DFT results

compound & symmetry & method & remark & ω$_{max}$(Γ) [cm-1] \\
\hline
hexagonal MnAgGa & P6$_{3}$/mmc & GGA-PBEsol & without LO-TO splitting & 221 \\